formula	symmetry	theory	remark	energy of mixing from BeTe and BeO in the F-43m structure [meV/atom]
Be4TeO3	P-43m	HSE06	doubtful: it includes the strain energy of another functional's geometry	796.6
Be4Te3O	P-43m	WC	doubtful: it includes the strain energy of another functional's geometry	375.3
Be2TeO	P-4m2	r²SCAN+D3(BJ)	doubtful: it includes the strain energy of another functional's geometry	733.6